Simulation summary

MoTa$_{3}$ (space group Fm-3m) by DFT-r2SCAN → B$_{0}$ 219 GPa
Hf$_{3}$C$_{2}$O (space group Immm) by DFT-r2SCAN → average volume per atom 12.3 Å³/atom
Sc3PtAl3Ge2 (space group P-62m) by the Boltzmann equation for a metal (on r2SCAN's electron-phonon coupling, with PBEsol's spin-orbit correction) → electron MFP at 300 K (r²SCAN, incl. SOC correction if any) 4.3 nm, phonon-limited electrical resistivity at 300 K (r2SCAN, including any spin-orbit correction) 60.12 uOhm cm, electrical resistivity of a square nanowire 8 nm wide at 300 K (r2SCAN, with any SOC correction) 70.8 uOhm cm, τ$_{Drude}$ (300 K, r2SCAN, SOC-corrected where applicable) 8.4 fs, ratio of the resistivity along the least conductive direction to that along the most conductive 1.61, phonon contribution to the resistivity at T = 300 K along the best-conducting axis 52.50 uOhm cm
FeDyO$_{3}$ orthoferrite, (120) facet by r2SCAN+U → surface energy σ 1.58 J m-2
Pt$_{8}$Nd$_{2}$Si (space group Amm2), (131) facet by DFT-r2SCAN → surface energy σ 1.67 J m-2
InYSe$_{3}$ (space group R3m) by DFT-r2SCAN → high-frequency relative permittivity 6.92
Zn2GeSiN4 (space group Pmn21) by DFT-r2SCAN → Debye average elastic wave velocity (v$_{m}$) 4.96 km s⁻¹, maximum sound velocity over all directions 8.77 km s⁻¹, min. single-crystal sound speed (all directions) 4.07 km s⁻¹, polycrystalline acoustic impedance 44.0 MRayl, minimum lattice thermal conductivity at 300 K (Cahill model) 1.44 W/m·K
half-Heusler RuTaSb by DFT-HSE06 → calculated smallest direct band-gap energy E$_{g}$,dir 2.60 eV, density 11.66 g/cc, ΔE vs. competing phases -142 meV atom⁻¹
KSnSO$_{4}$F (space group P-1) by BSE on r2SCAN → fluorine K-edge XANES linear dichroic signal 2.97 Mb, BSE core-exciton binding energy of the first F K-edge peak 1.6 eV
HgLi$_{2}$SiO$_{4}$ (space group I-42m) by TASK → calculated difference between the minimum direct gap and the fundamental gap with the TASK functional 0.96 eV
LiCu5I6 (space group C2) by DFT-HSE06 → calculated band gap E$_{g}$ 3.01 eV
Tl$_{6}$Si$_{2}$O$_{7}$ (space group P-3), (12-30) facet by DFT-r2SCAN → surface energy σ 0.20 J m-2
Al (space group Fm-3m) by r2SCAN, for the best-conducting or the mean polarisation → first plasmon energy E$_{p}$ (best-conducting or mean polarisation) 16.10 eV
GaCoLa$_{2}$O$_{6}$ (space group C2/m) by DFT-HSE06 → calculated band gap E$_{g}$ 3.68 eV
orthorhombic CaZrO3 (space group Pnma) by the Bethe-Salpeter equation (on r2SCAN's bands) → BSE-calculated electron–hole binding energy of the lowest-lying spin-singlet exciton 0.565 eV, exciton singlet–triplet splitting 67.4 meV, polarization-maximized oscillator strength of the lowest bright excitonic transition 3.4 per nm³, total oscillator strength f$_{tot}$ of the first bright exciton 1.13 per nm³, energy spacing from the lowest singlet exciton (S$_{1}$) to the first nondark one 18 meV, E(first bright exciton) − E(S$_{1}$) 18 meV
IrFe$_{5}$ (space group Cmmm) by DFT-r2SCAN → highest magnetic moment on any atom 2.92 μ_B, saturation magnetisation μ_0M_s 2.30 T, magnitude of the spin polarization at the Fermi level 43 %, energy of the lowest non-ferromagnetic order relative to the ferromagnetic state 152 meV per magnetic atom
SnCaSr (space group Pnma) by DFT-r2SCAN → enthalpy of formation -0.81 eV atom⁻¹
Ti2Si2O7 (space group C2/m) by MPB, on r2SCAN with the gap of HSE06 → min. wavelength for anomalous dispersion (negative β$_{2}$) in a waveguide 753 nm
WSrBa$_{2}$O$_{6}$ (space group C2/m) by DFT-r2SCAN → enthalpy of formation -3.00 eV atom⁻¹
Sr2PbO4-type SnCd$_{2}$O$_{4}$ by AMSET (on r2SCAN's bands) → μ$_{n}$ (photodiode) 286.9 cm2/V·s, μ$_{p}$ in the photodiode 6.1 cm2/V·s
NaBS$_{2}$ (space group R-3c) by r2SCAN+rVV10 → density 2.04 g/cc, ΔE vs. competing phases 5 meV atom⁻¹, cohesive energy 4.30 eV atom⁻¹
In$_{4}$NiMg (space group I4/mcm), (110) facet, no spin by r2SCAN+rVV10 → surface energy σ 0.80 J m-2
ZnMgS$_{2}$ (space group Pna2$_{1}$), temperature: 300 by Boltzmann equation in r2SCAN+rVV10 → isotropically averaged lattice contribution to the thermal conductivity at 300 K (vdW-corrected r2SCAN) 12.81 W/m·K, lowest principal lattice thermal conductivity at 300 K from the phonon Boltzmann equation with r2SCAN force constants 12.30 W/m·K, ratio of maximum to minimum directional lattice thermal conductivity at 300 K from the Boltzmann transport equation with the r2SCAN functional 1.10, mean fractional phonon linewidth at T = 300 K from r²SCAN Boltzmann transport calculations 1.10 %, wave-like tunneling fraction of the lattice thermal conductivity at 300 K from the Boltzmann transport equation with r2SCAN 1.52 %
InRu$_{4}$Zr$_{3}$ (space group R-3m) by DFT-r2SCAN → enthalpy of formation -0.63 eV atom⁻¹